When the homogeneous gas reaction of MoI4 with N2O yielding MoOI4 and N2 by transfer of an oxygen atom is calculated with r²SCAN-D4//ωB97X-D3(BJ) (remark: the same calculation in ωB97M-V missed its lab check on transition metals' reaction enthalpies), the ΔrH(298 K) is -235.9 kJ mol⁻¹.
When the gas-phase reaction HCl + Si(OH)3(Si(OH)3) → SiH(OH)3 + SiCl(OH)3 (second reactant: a molecular model of an oxygen vacancy, which is an Si-Si bond; surface modeled: silica) is calculated with CCSD(T)//ωB97X-D3(BJ) (remark: not checked against measurements), the ΔrH(298 K) is -122.1 kJ mol⁻¹.
We ran CCSD(T)//ωB97X-D3(BJ) on the gas-phase reaction CH3C(O)OH + cyclo[OSiH2OSiH2OSiH2] → CH3C(O)OSiH2OSiH2OSiH2OH (second reactant: a molecular model of a siloxane ring of three Si; surface modeled: silica) (remark: not checked against measurements) and found that its ΔrH(298 K) is -23.2 kJ mol⁻¹.
When the homogeneous gas reaction in which TiBr4 and Al(C2H5)3 swap ligands to yield Ti(C2H5)Br3 and Al(C2H5)2Br is calculated with r²SCAN-D4//ωB97X-D3(BJ) (remark: not checked against measurements), the ΔrH(298 K) is -22.4 kJ mol⁻¹.
We ran ωB97M-V//ωB97X-D3(BJ) on the gas-phase reaction CuI + CH3 → Cu + CH3I (remark: this method missed its lab check on transition metals' reaction enthalpies) and found that its ΔrH(298 K) is 39.8 kJ mol⁻¹, its Gibbs free energy of reaction at 100 °C and 1 bar is 51.7 kJ mol⁻¹, its Gibbs free energy of reaction at 200 °C and 1 bar is 55.2 kJ mol⁻¹, its Gibbs free energy of reaction at 300 °C and 1 bar is 58.8 kJ mol⁻¹ and its Gibbs free energy of reaction at 400 °C and 1 bar is 62.5 kJ mol⁻¹.
We ran PBE0-D3(BJ)//ωB97X-D3(BJ) on the gas-phase abstraction RhCl3 + CH3 → RhCl2 + CH3Cl (remark: the same calculation in ωB97M-V missed its lab check on transition metals' reaction enthalpies; a ground state's spin is unsure) and found that its ΔrH(298 K) is -157.2 kJ mol⁻¹.
When the gas-phase reaction BiPh3 + NH3 → BiPh2(NH2) + C6H6 is calculated with r²SCAN-D4//PBE0-D3(BJ) (remark: not checked against measurements), the ΔH_rxn at 298 K is -5.3 kJ mol⁻¹.
When the gas-phase reaction SiH3(tBu) → SiH4 + Me2C=CH2 is calculated with r²SCAN-D4//PBE0-D3(BJ) (remark: not checked against measurements), the ΔH_rxn at 298 K is 98.7 kJ mol⁻¹.
When the gas-phase reaction SiMe(NMe2)3 + H2O → SiMe(NMe2)2(OH) + HNMe2 is calculated with ωB97M-V//PBE0-D3(BJ) (remark: not checked against measurements), the ΔH_rxn at 298 K is -42.4 kJ mol⁻¹, the Gibbs free energy of reaction at 298 K and 1 bar is -51 kJ mol⁻¹, the Gibbs free energy of reaction at 500 K and 1 bar is -58 kJ mol⁻¹ and the Gibbs free energy of reaction at 700 K and 1 bar is -65 kJ mol⁻¹.
When the gas-phase reaction Al(N(CH3)2)2(MeCp) → Al(MeCp) + CH3N(CH3)N(CH3)CH3 is calculated with RPBE//PBE0-D3(BJ) (remark: not checked against measurements), the ΔrH(298 K) is 208.2 kJ mol⁻¹.
When the gas-phase reaction Zn(NEt2)2 + H2S → Zn(NEt2)(SH) + HNEt2 is calculated with r²SCAN-D4//PBE0-D3(BJ) (remark: not checked against measurements), the ΔH_rxn at 298 K is -71.4 kJ mol⁻¹.
We ran CCSD(T)//ωB97X-D3(BJ) on the homogeneous gas reaction in which TaF5 and SiH2Cl2 swap ligands to yield TaClF4 and SiH2ClF (remark: not checked against measurements) and found that its ΔrH(298 K) is -16.2 kJ mol⁻¹.
We ran r²SCAN-D4//PBE0-D3(BJ) on the gas-phase reaction Nb(NtBu)(OiPr)3 → Nb(NtBu)(OH)(OiPr)2 + propene (remark: not checked against measurements) and found that its ΔH_rxn at 298 K is 79.5 kJ mol⁻¹.
We ran PW6B95-D3(BJ)//ωB97X-D3(BJ) on the gas-phase silylation SiHCl3 + SiHCl3 → Si2Cl6 + H2 (remark: not checked against measurements) and found that its ΔrH(298 K) is 10.7 kJ mol⁻¹.
We ran CCSD(T)//PBE0-D3(BJ) on the gas-phase reaction Al(C2H5)2(EtCp) → Al(C2H5)2 + EtCp (remark: not checked against measurements) and found that its ΔrH(298 K) is 333.2 kJ mol⁻¹.
When the gas-phase reaction C6H5NH2 + Si(OH)3(Si(OH)3) → SiH(OH)3 + Si(OH)3(NHC6H5) (second reactant: a molecular model of an oxygen vacancy, which is an Si-Si bond; surface modeled: silica) is calculated with r²SCAN-D4//ωB97X-D3(BJ) (remark: not checked against measurements), the ΔrH(298 K) is -92.5 kJ mol⁻¹.